Computed values

Within GGA-PBE, Hf1 Ni1 Si2 (Pmn21, no. 31) (+0.75% uniaxial deformation along [100]) is found to have a density of electronic states g(E) within roughly 0.2 eV on either side of the Fermi level of 0.285 states/eV per atom, a strain energy of 0.355 meV/atom and an applied uniaxial stress (σ > 0 for tension) of 1.265 GPa.

Al2 Ga1 P2 Sb1 (Imm2, no. 44) was studied in GGA-PBEsol, where its frequency of the lowest Γ-point optical mode (negative values denote imaginary frequencies) equals 67.06 cm^-1.

F3 In1 Mn1 (R3m, no. 160) was studied in LAK, where its net magnetization equals 1.00 μB/atom.

Within r²SCAN+D3(BJ), As4SeS (Pc) (at 1 GPa) is found to have a volume per atom of 21.4 Å³/atom.

Co1 Fe1 Se1 Te1 (Pmm2, no. 25) ((001)-plane biaxial strain: -2.25%) was studied in rev-vdW-DF2, where its volume per atom equals 19.0 Å³/atom.

Within LAK, Ge13 Pb3 (P3m1, no. 156) ([1-100], [0001] shear strain component = +2.25%) (remark: doubtful: it includes the strain energy of another functional's geometry) is found to have a strain energy of 1.230 meV/atom.

Within PBE+D3, Ag1 C1 Li1 O3 (P21/c, no. 14) (P21 atomic arrangement with 83% mixed pairs) (remark: doubtful: it includes the strain energy of another functional's geometry) is found to have an enthalpy of formation of -1.33 eV/atom.

Within GGA-PBEsol, Hf1 N1 (F-43m, no. 216) ((110)-plane biaxial strain: +1%) is found to have a density of electronic states g(E) within roughly 0.2 eV on either side of the Fermi level of 0.323 states/eV per atom, an average v_F of 7.419 10⁵ m/s, a strain energy of 2.835 meV/atom and an average in-plane stress (tensile positive) of 3.435 GPa.

Within GGA-PBE, NiZnN2Cl2 (Amm2) (at 4 GPa) is found to have a theoretical band gap of 0.00 eV.

Within PBEsol+D3(BJ), Al1 Br1 Cs1 F2 (Imm2, no. 44) (lattice fixed to that of CsTlBrF2) is found to have a theoretical band gap of 2.69 eV.

Hf1 O4 Zr1 (P-4m2, no. 115) (+2.4% biaxial (001) strain at constant perpendicular cell length) was studied in LDA, where its average distance from each atom to its closest neighbor equals 2.080 Å, its minimum distance from Hf to its nearest neighbors equals 2.077 Å and its longest Hf bond length in the first coordination shell equals 2.376 Å.

Ag7Cd (Cmmm) was studied in r²SCAN, where its density of electronic states g(E) within roughly 0.2 eV on either side of the Fermi level equals 0.258 states/eV per atom.

Within GGA-PBEsol, O6 Sc2 Si1 Zn1 (P21/c, no. 14) ([100], [010] shear strain component = +0.75%) is found to have an average distance from each atom to its closest neighbor of 1.871 Å, a minimum distance from O to its nearest neighbors of 1.768 Å and a longest O bond length in the first coordination shell of 1.817 Å.

Within PET-MAD-S 1.6 (machine-learned potential), Bi1 Cl1 In1 Li1 (P-6m2, no. 187) (remark: without LO-TO splitting) is found to have a top zone-centre optical mode of 238 cm^-1.

Within HSE06@PBE, Ge3 Se2 Sn1 Te2 (Pm, no. 6) (-1.5% biaxial (001) strain at constant perpendicular cell length) is found to have a theoretical direct gap E_g,dir of 0.831 eV.

O2 S1 Se1 Sr2 (Cc, no. 9) ((001)-plane biaxial strain: +2%) was studied in GGA-PBEsol, where its strain energy equals 4.901 meV/atom and its average in-plane stress (tensile positive) equals 1.893 GPa.

Within mBJ, Pb2ZrTiO6 (R3m) (-0.5% biaxial strain in the (0001) plane) is found to have a m_e* of 1.75 m₀.

dolomite-type MgCdC2O6 (R-3, no. 148) ([1-100], [0001] shear strain component = +5.4%) was studied in WC (remark: doubtful), where its direction-averaged hole mass m_h (harmonic mean) equals 2.646 m₀.

La1 Na1 O6 Zr2 (Imm2, no. 44) ((001)-plane biaxial strain: +3.6%) was studied in r²SCAN, where its frequency of the lowest Γ-point optical mode (negative values denote imaginary frequencies) equals -36.55 cm^-1.

Within GGA-PBEsol, Cu2PI (R-3m) is found to have an enthalpy of formation of 0.06 eV/atom.

delafossite CuInO2 (R-3m) was studied in HSE03+SOC, where its theoretical band gap equals 1.46 eV.

zincblende InAs ((001)-plane biaxial strain: +2%) was studied in GGA-PBE, where its strain energy equals 4.337 meV/atom and its average in-plane stress (tensile positive) equals 1.295 GPa.

Within GW (G₀W₀@PBE), Be1 Cl2 (P-3m1, no. 164) is found to have a theoretical direct gap E_g,dir of 8.526 eV.

Within GGA-PBE, Co2Pd11Al5 (C2/m) is found to have an a of 24.40 Å, a b lattice parameter of 4.027 Å, a c lattice constant of 5.395 Å and a cell angle beta (conventional cell) of 102.3 deg.

Within GGA-PBEsol, Ge2 Si1 Sn1 (P-4m2, no. 115) (remark: without LO-TO splitting) is found to have a top zone-centre optical mode of 366 cm^-1.

F3 Pd4 S5 (Imm2, no. 44) (at 3 gigapascals) was studied in CHGNet 0.3.0 (machine-learned potential), where its volume per atom equals 16.7 Å³/atom.

Al1 Ga3 N2 P2 (P3m1, no. 156) ((0001)-plane biaxial strain: +2.4%) was studied in r²SCAN, where its density of states at the Fermi energy equals 0.053 states/eV per atom.

Within GFN1-xTB (tight binding), Bi1 Ga3 N4 (Pm, no. 6) is found to have a volume per atom of 14.4 Å³/atom.

Within rev-vdW-DF2, orthorhombic SiSe2 ((100)-plane biaxial strain: +1%) is found to have a direction-averaged hole mass m_h (harmonic mean) of 1.223 m₀.

Ti6GaPb (P-6m2) (at 4 GPa) was studied in GGA-PBEsol (remark: doubtful), where its density of electronic states g(E) within roughly 0.2 eV on either side of the Fermi level equals 0.833 states/eV per atom.

CsYZn8 (C2/m) was studied in PET-OMat-S (machine-learned potential) (remark: without LO-TO splitting), where its top zone-centre optical mode equals 195 cm^-1.

Within GGA-PBE, Co3 Ni1 Si8 (Pm-3m, no. 221) ((110)-plane biaxial strain: -4.5%) is found to have a volume per atom of 12.2 Å³/atom.